Calculated properties

Q: What does DFT-r2SCAN give for tetragonal ZrPt2Ag (I4/mmm)?
A: The calculated band gap is 0.0 eV.

Task: estimate the r2SCAN+rVV10 result for orthorhombic AgAlTeS (I2_12_12_1).
Answer: band centre from the valence band top (filled shells, Te 5p) -2.45 eV, electrons per atom (filled shells, S 3p) 4.8 and band centre from the valence band top (filled shells, S 3p) -3.56 eV

Q: What does DFT-r2SCAN give for orthorhombic lithium uranate (Pnma)?
A: The r2SCAN gap without the coupling is 2.36 eV.

Task: estimate the r2SCAN with spin–orbit coupling result for C10H11BrO2 (P21).
Answer: valence spin splitting 0.00 meV, valence spin splitting coefficient α 0.07 eV Å and conduction spin splitting 0.00 meV